Simulation summary

O vacancy close to the In₀.₅Ga₀.₅As(110)/Al₂O₃ interface, in a-Al₂O₃, 0.3 Å from In₀.₅Ga₀.₅As/Al₂O₃ interface 1 at the top In₀.₅Ga₀.₅As(110) surface by HISS (remark: one site in one model; includes a wider rearrangement of the stack; the carrier is trapped on other atoms nearby; the same calculation in HSE06 missed its lab check) → Fermi level position above the In₀.₅Ga₀.₅As VBM where the stable charge state changes between +1 and 0 0.10 eV